r2SCAN+rVV10 predicts that AlN:Ca,Ti (16.7 and 16.7 cat%, respectively), layered hexagonal structure with the layers fixed flat (on a wurtzite-phase (0001) template at +1% epitaxial strain, single quasirandom Al32Ca8Ti8N48 supercell) has an effective coordination number around N of 3.5 and a mean interatomic distance from N to its bonded neighbors of 1.902 Å.
harmonic transition-state theory on RPBE//rev-vdW-DF2 predicts that Si2H6* dissociation into SiH3SiH2* and H* on Si-terminated Mo3Si(110) with 7.4 preadsorbed Br atoms per nm² (slab cell with a surface area of 1.35 nm²) (remark: the layer rearranges into a higher form than its reference, and a lower one may exist) has a log10 of the reactive sticking probability at 300 °C, assuming no blocking by the layer of -20.8.
r2SCAN meta-GGA predicts that an O atom (bonded to 2 In and 1 Ga; 2.48 Å from the defect) at interstitial H (charge -1; as H on metal; nearest metals Ga at 1.6 Å, In at 1.9 Å, Ga at 2.9 Å, Ga at 3.3 Å and In at 3.6 Å) in amorphous indium-gallium oxide (1:2 In:Ga) (remark: not checked against measurements; a learned potential made the glass; usually not the lowest form at this charge; without the cell's charged background, about 0.2 eV higher per unit of positive charge; with the core hole its sign may differ) has an initial-state O 1s core-level shift (CLS) from the mean O binding energy in the defect-free film of 0.14 eV and an O 1s BE shift (initial state only, same atom, defective minus pristine) of -0.10 eV.
binary-encounter-Bethe (BEB) theory on G0W0 levels//ωB97X-D3(BJ) gives gaseous ClOF (name: fluorooxochlorine) (remark: not checked against measurements) a total electron impact ionisation cross-section at 100 eV of 5.74 Å², a total electron impact ionisation cross-section at 200 eV of 5.00 Å², a total electron impact ionisation cross-section at 500 eV of 3.16 Å² and a total electron impact ionisation cross-section at 1000 eV of 1.97 Å².